Task: estimate the r2SCAN result for CaTi₄Ir₅ intermetallic (P4/mmm).
Answer: stiffness matrix element C11 302 GPa, stiffness matrix element C12 101 GPa, stiffness matrix element C13 145 GPa, stiffness matrix element C33 294 GPa, stiffness matrix element C44 73.1 GPa and stiffness matrix element C66 78.4 GPa